First-principles data

## tetragonal AsSc₂Se [P4/mmm]
BEEF-vdW results
near-Fermi-level density of states (DOS, window half-width ≈ 0.4 eV): 0.417 states/eV per atom

## tetragonal NbPd₅Zn [P4/mmm], lithium atom occupying a zinc lattice site, 1 in every 4 substituted
r2SCAN+SOC results
near-Fermi-level density of states (DOS, window half-width ≈ 0.4 eV): 0.322 states/eV per atom

## trigonal As₃In₈N₅ [P3m1], neutral indium vacancy (site 7 of 8), 48-site supercell
DFT (PBEsol) results
remark: doubtful
near-Fermi-level density of states (DOS, window half-width ≈ 0.4 eV): 0.167 states/eV per atom

## SrMg8Zn4 [C2/m], neutral Mg interstitial, 26-atom cell
DFT (PBEsol) results
near-Fermi-level density of states (DOS, window half-width ≈ 0.4 eV): 0.356 states/eV per atom

## trigonal AgS₆Ti₃ [P-31c]
optB88-vdW results
near-Fermi-level density of states (DOS, window half-width ≈ 0.4 eV): 0.485 states/eV per atom

## hexagonal Ga₃Mg₃Ru₂ [P-62m], platinum atom occupying a ruthenium lattice site, 1 in every 6 substituted
WC results
near-Fermi-level density of states (DOS, window half-width ≈ 0.4 eV): 0.463 states/eV per atom

## triclinic C₃Ta₂Y₂ [P-1], neutral carbon vacancy (next to 2 Ta), 35-site supercell
hybrid DFT (HSE06) results
near-Fermi-level density of states (DOS, window half-width ≈ 0.4 eV): 0.377 states/eV per atom

## rhombohedral C₅NbSi₄ [R3m]
GFN1-xTB (tight binding) results
near-Fermi-level density of states (DOS, window half-width ≈ 0.4 eV): 0.329 states/eV per atom

## tetragonal Co₂InIr₂Ti₂Zn [P-4m2]
DFT (PBEsol) results
near-Fermi-level density of states (DOS, window half-width ≈ 0.4 eV): 0.498 states/eV per atom
spin polarisation in the vicinity of the Fermi level: 33.60 %
largest local magnetic moment (spin contribution): 0.610 Bohr magnetons

## orthorhombic BiCoO₃ [Pnma]
DFT (PBEsol) results
near-Fermi-level density of states (DOS, window half-width ≈ 0.4 eV): 0.527 states/eV per atom

## PdGa [P213]
hybrid DFT (HSE06) results
near-Fermi-level density of states (DOS, window half-width ≈ 0.4 eV): 0.242 states/eV per atom

## La7Bi3N2 [I4/mmm], neutral La vacancy (site 3 of 3), 24-atom cell
DFT (r2SCAN) results
near-Fermi-level density of states (DOS, window half-width ≈ 0.4 eV): 0.684 states/eV per atom